Simulation summary

When Mg₃ZnTe₂Se₂ (Cmmm, orthorhombic) is calculated with optB88-vdW (remark: doubtful: it includes the strain energy of another functional's geometry), the excess enthalpy over a mechanical mixture of Cmmm Mg₃ZnTe₄ and Cmmm Mg₃ZnSe₄ is 33.43 meV atom⁻¹.